DFT results

- zinc blende GaSb (space group F-43m, no. 216), magnesium-for-gallium substitution (MgGa): r²SCAN+rVV10 with HSE06 band edges + a hydrogenic model with r²SCAN's band mass (remark: an unsure finite-size correction; spin-orbit coupling matters here, and is left out; this method missed its lab check) transition level above valence band (0/-1) 0.02 eV, transition level below conduction band (0/-1) 0.86 eV
- w-AlN, arsenic-for-nitrogen substitution (AsN): HSE06 (remark: a charge may not be stable; the host's gap may be too narrow) transition level above valence band (+3/+2) 0.49 eV, transition level below conduction band (+3/+2) 5.11 eV, transition level above valence band (+2/+1) 0.54 eV, transition level below conduction band (+2/+1) 5.06 eV